Q: What does r2SCAN+rVV10 with HSE06 band edges give for Li on Cd's site in Cd2SnSiAs4 in I-4 (site 2c at 0 0.5 0.25)?
A: The (-/0) acceptor level above the valence band is 0.02 eV and the (-/0) acceptor level below the conduction band is 0.90 eV.

Q: What does HSE06 hybrid DFT give for Cl on O's site in Ti2SnO6 in P-31m?
A: The (0/+) donor level above the valence band is 3.47 eV and the (0/+) donor level below the conduction band is 0.00 eV.

Q: What does r2SCAN with HSE06 band edges give for O vacancy in SrMgP3O2N5 in P21/c (site 4e at 0.28 0.55 0.45) (remark: further charges may be stable)?
A: The (+/2+) double donor level above the valence band is 1.39 eV, the (+/2+) double donor level below the conduction band is 4.22 eV, the (0/+) donor level above the valence band is 1.42 eV and the (0/+) donor level below the conduction band is 4.20 eV.

Task: estimate the HSE06 hybrid DFT result for O substituting for Se (O_Se) in pyrite-type RuSe2 (remark: further charges may be stable).
Answer: (0/3+) transition level above the valence band 0.07 eV and (0/3+) transition level below the conduction band 1.19 eV

Q: What does HSE06 hybrid DFT give for Hg on Mg's site in MgHg2S3 in Imm2 (remark: further charges may be stable)?
A: The (0/2+) transition level above the valence band is 0.16 eV and the (0/2+) transition level below the conduction band is 1.37 eV.

Q: What does HSE06 hybrid DFT give for the Cd vacancy (V_Cd) in Cd2 S3 Zn1 in Imm2?
A: The (0/2+) transition level above the valence band is 0.82 eV, the (0/2+) transition level below the conduction band is 1.55 eV, the (2-/0) transition level above the valence band is 1.03 eV and the (2-/0) transition level below the conduction band is 1.34 eV.

Q: What does DD-RSH-CAM give for a Ce-on-Pb substitution in Rb2Li14Pb3O14 in Immm (crystallographic site 4i, (x, y, z) = (0, 0, 0.23))?
A: The (0/2+) transition level above the valence band is 1.21 eV and the (0/2+) transition level below the conduction band is 3.80 eV.

Q: What does HSE06 hybrid DFT give for Sn substituting for In (Sn_In) in ZB InAs (remark: further charges may be stable)?
A: The (0/+) donor level above the valence band is 0.43 eV and the (0/+) donor level below the conduction band is 0.00 eV.

Q: What does HSE06 hybrid DFT give for an O self-interstitial (O_i) in cubic BaZrO3 in Pm-3m (remark: further charges may be stable)?
A: The (2-/0) transition level above the valence band is 2.64 eV and the (2-/0) transition level below the conduction band is 2.05 eV.

Q: What does r2SCAN with HSE06 band edges give for La substituting for Sr (La_Sr) in O4 Sr1 W1 in P4/nbm (remark: further charges may be stable)?
A: The (0/+) donor level above the valence band is 4.24 eV and the (0/+) donor level below the conduction band is 1.10 eV.

Task: estimate the r2SCAN+rVV10 with HSE06 band edges result for antisite Mg on the Ge sublattice (Mg_Ge) in Ge1 Mg1 Sb2 in I-42d (remark: further charges may be stable).
Answer: (2-/-) double acceptor level above the valence band 0.22 eV and (2-/-) double acceptor level below the conduction band 0.77 eV

Q: What does DD-RSH-CAM give for the C vacancy (V_C) in C14H11LiO4 in P-1 (on the 2i (0.01, 0.29, 0.78) site) (remark: further charges may be stable)?
A: The (0/+) donor level above the valence band is 0.79 eV and the (0/+) donor level below the conduction band is 5.35 eV.

Q: What does r2SCAN with HSE06 band edges give for B substituting for Sn (B_Sn) in Heusler Ru2TiSn?
A: The (-/0) acceptor level above the valence band is 0.00 eV and the (-/0) acceptor level below the conduction band is 0.67 eV.

Q: What does r2SCAN+rVV10 with HSE06 band edges give for the Se vacancy (V_Se) in ordered Hg0.25Cd0.75Se in P-43m?
A: The (0/2+) transition level above the valence band is 0.69 eV and the (0/2+) transition level below the conduction band is 0.38 eV.

Task: estimate the r2SCAN with HSE06 band edges result for Cl substituting for S (Cl_S) in Ag3 P1 S4 in Pmn21 (Wyckoff position 4b at (0.22, 0.66, 0.57)) (remark: further charges may be stable).
Answer: (-/+) transition level above the valence band 1.25 eV and (-/+) transition level below the conduction band 0.99 eV

Task: estimate the HSE06 hybrid DFT result for the Cl vacancy (V_Cl) in α-BeCl2.
Answer: (0/+) donor level above the valence band 4.14 eV, (0/+) donor level below the conduction band 3.71 eV, (-/0) acceptor level above the valence band 5.85 eV and (-/0) acceptor level below the conduction band 2.00 eV